Calculated properties

## ferroelectric orthorhombic ZrO₂(100)/cubic ZrN(100)
r2SCAN+rVV10 results
remark: carriers leaked into the film; an idealized interface; this method failed its lab check
relaxed-ion interfacial 1/C: -0.3 m²/F
relaxed-ion interfacial contribution to the equivalent oxide thickness: -0.1 angstrom